First-principles data

[HSE06] CsGeSbI6 (P-31c): mass per unit volume = 3.944 g/cm^3, mean NN distance = 3.112 Å, lattice parameter a = 7.748 Å, lattice constant c = 17.64 Å
[PET-OMat-S (machine-learned potential)] Ni5BiIn9 (P31m): V/N = 20.5 A^3/atom
[optPBE-vdW] ordered SnS0.5Se1.25Te0.25 (P3m1): reflectivity at 589 nm = 35.62 %, optical constant n at 589 nm = 3.317, optical constant k at λ = 589 nm = 1.404, optical constant n at 193 nm = 1.149, optical constant k at λ = 193 nm = 2.308
[LDA] chalcopyrite copper aluminium ditelluride, -0.8% strain applied along the [100] axis: calculated minimum vertical band gap = 1.231 eV; vs experiment: unstrained CuAlTe2 (I-42d): band gap = 2.06 eV
[HSE06] FeCoNi6 (Cmcm): magnetization M = 1.19 μB per atom
[LDA] rosiaite-type lead metaantimonate, -3% equibiaxial strain in (0001): directionally averaged hole effective mass (harmonic mean) = 0.601 m0, E_strain = 22.74 meV/atom, average in-plane stress (σxx + σyy)/2 (tensile > 0) = -8.636 GPa
[LDA] Na2MgZrSeS3 (Pm): CBM effective mass = 0.45 m0
[PBEsol] LaMnNP (P4/nmm): lattice parameter a = 3.766 Å, lattice constant c = 8.173 Å, mass per unit volume = 6.842 g/cm^3, mean NN distance = 2.046 Å, shortest La nearest-neighbour distance = 2.481 Å, maximum first-shell La–neighbour separation r_max = 2.673 Å
[r2SCAN] Cr3Si-type Ti3Pt, sheared by +1.5% between the [110] and [001] axes: average DOS within approximately ±0.2 eV of the Fermi level = 1.191 states/eV per atom, E_strain = 0.584 meV/atom, shear stress = 0.796 GPa
[r2SCAN] Pb4P5N3 (R3): V/N = 21.7 A^3/atom
[MACE-MPA-0 (machine-learned potential)] ordered Ti1.5Hf1.5V (Immm): modulus of rigidity (Hill average) = 20.18 GPa, Hill-averaged Young's modulus = 56.55 GPa, Voigt-Reuss-Hill Poisson ratio ν_VRH = 0.401, isotropic aggregate VP = 3.692 km/s, transverse acoustic velocity vT in polycrystalline form = 1.502 km/s, Debye temperature from elastic constants = 192.8 K
[HSE06] Sr2FeAsO6 (I4/m), spins antiparallel between neighbouring (101) planes: highest spin magnetic moment among all atomic sites = 4.177 μ_B, optical transition energy (median) = 9.471 eV
[MACE-MPA-0 (machine-learned potential)] In3GaAl3P7 (R3m), +1% equibiaxial strain in (0001): V/N = 23.5 A^3/atom
[AM05] CoPtNi3Al3 (Amm2): calculated band gap = 0.00 eV
[PBEsol] ordered Hg0.8Zn0.2Se0.8Te0.2 (Imm2), -1% equibiaxial strain in (001): V/N = 28.6 A^3/atom
[rVV10] C18H4Cl4As4S4 (P-1), at 0.5 GPa: min. optical phonon freq. at Γ (imag. as negative) = 35.16 cm^-1
[PET-MAD-S 1.6 (machine-learned potential)] ordered In0.5Al0.5P0.25As0.75 (Cmmm): V/N = 20.2 A^3/atom
[PET-OMat-S (machine-learned potential)] Hg2CdSeTe2 (P3m1): bulk modulus B = 37 GPa
[r2SCAN] Ca2Ni3CuGaSi (P3m1): V/N = 17.5 A^3/atom
[vdW-DF-C09] 1T-niobium(IV) selenide: formation energy = -0.87 eV per atom
[PBEsol] CdSn4Se5 (I4/mmm) (remark: without LO-TO splitting): ω_max(Γ) = 157 cm^-1
[MACE-MPA-0 (machine-learned potential)] Sc4SiO8 (C2/m): formation energy = -3.37 eV per atom
[HSE12] Bi4P2Se3 (P-3m1): calculated band gap = 0.85 eV
[mTASK] lithium niobite (P63/mmc): calculated band gap = 2.11 eV